DFT-r2SCAN run on Cu2La2O5 (P2/c) finished: largest atomic moment = 0.47 μB, magnetisation = 0.00 T
DFT-r2SCAN run on Ca3Ge8K2 (C2/m) finished: volume = 28.1 Å³/atom